{"formula": "orthorhombic SnIn5Sb3Te", "sg": "C222_1, #20", "xc": "r2SCAN+rVV10", "calculated density [g/cm3]": 5.60, "energy above the convex hull of competing phases [meV/atom]": 9, "E_coh [eV/atom]": 2.96}
{"formula": "ErCu2In", "sg": "Fm-3m", "xc": "DFT-r2SCAN", "calculated density [g/cm3]": 9.75, "energy above the convex hull of competing phases [meV/atom]": 32, "DOS(EF) [per eV per atom]": 0.32}
{"formula": "cubic Sc3Ge", "sg": "Pm-3m, #221", "xc": "DFT-r2SCAN", "calculated density [g/cm3]": 4.15, "energy above the convex hull of competing phases [meV/atom]": 154, "E_coh [eV/atom]": 4.45, "DOS(EF) [per eV per atom]": 0.56}
{"formula": "tetragonal Bi2TmO4Cl", "sg": "P4/mmm, #123", "xc": "optB86b-vdW", "calculated density [g/cm3]": 8.69, "energy above the convex hull of competing phases [meV/atom]": -59}
{"formula": "orthorhombic Hf4CN", "sg": "Cmmm, #65", "xc": "r2SCAN+rVV10", "calculated density [g/cm3]": 13.05, "energy above the convex hull of competing phases [meV/atom]": 46, "E_coh [eV/atom]": 7.61, "DOS(EF) [per eV per atom]": 0.40}
{"formula": "tetragonal Al2SiTe", "sg": "I-42d, #122", "xc": "DFT-r2SCAN", "calculated density [g/cm3]": 3.29, "energy above the convex hull of competing phases [meV/atom]": 37, "E_coh [eV/atom]": 3.73}
{"formula": "monoclinic RhAgS2", "sg": "P2_1/m, #11", "xc": "DFT-r2SCAN", "calculated density [g/cm3]": 5.90, "energy above the convex hull of competing phases [meV/atom]": -28, "E_coh [eV/atom]": 4.02}
{"formula": "orthorhombic PdCaSr2", "sg": "Pnma, #62", "xc": "DFT-r2SCAN", "calculated density [g/cm3]": 3.63, "energy above the convex hull of competing phases [meV/atom]": 20, "E_coh [eV/atom]": 2.81, "DOS(EF) [per eV per atom]": 0.60}
{"formula": "orthorhombic CoDyB4", "sg": "Pbam, #55", "xc": "DFT-r2SCAN", "calculated density [g/cm3]": 7.73, "energy above the convex hull of competing phases [meV/atom]": -25, "DOS(EF) [per eV per atom]": 0.07}
{"formula": "Sm2Co3Ga9", "sg": "Cmcm", "xc": "DFT-r2SCAN", "calculated density [g/cm3]": 8.33, "energy above the convex hull of competing phases [meV/atom]": 11, "DOS(EF) [per eV per atom]": 0.38}
{"formula": "tetragonal GaZnAgTe3", "sg": "P-4, #81", "xc": "r2SCAN+rVV10", "calculated density [g/cm3]": 5.88, "energy above the convex hull of competing phases [meV/atom]": 16, "E_coh [eV/atom]": 2.93}
{"formula": "tetragonal CdMg3Te4", "sg": "P-4m2, #115", "xc": "r2SCAN+rVV10", "calculated density [g/cm3]": 4.29, "energy above the convex hull of competing phases [meV/atom]": 2, "E_coh [eV/atom]": 3.00}
{"formula": "triclinic V2Ag3O8", "sg": "P-1, #2", "xc": "r2SCAN+U", "calculated density [g/cm3]": 5.28, "energy above the convex hull of competing phases [meV/atom]": 47}
{"formula": "tetragonal AlCd4Y5", "sg": "P4/mmm, #123", "xc": "DFT-r2SCAN", "calculated density [g/cm3]": 5.98, "energy above the convex hull of competing phases [meV/atom]": 7, "E_coh [eV/atom]": 3.25, "DOS(EF) [per eV per atom]": 0.72}
{"formula": "monoclinic PbAg2S3", "sg": "P2_1/c, #14", "xc": "DFT-r2SCAN", "calculated density [g/cm3]": 5.55, "energy above the convex hull of competing phases [meV/atom]": 162, "E_coh [eV/atom]": 3.03}
{"formula": "tetragonal Al8Pd4Sr", "sg": "I4/mmm, #139", "xc": "r2SCAN+rVV10", "calculated density [g/cm3]": 5.69, "energy above the convex hull of competing phases [meV/atom]": 26, "E_coh [eV/atom]": 4.49, "DOS(EF) [per eV per atom]": 0.25}